{"formula": "Ti4V2Al3C3", "sg": "#15", "xc": "r2SCAN", "electrons per atom (filled shells, C 2p)": 3.3, "band centre from the Fermi level (filled shells, C 2p) [eV]": -3.83}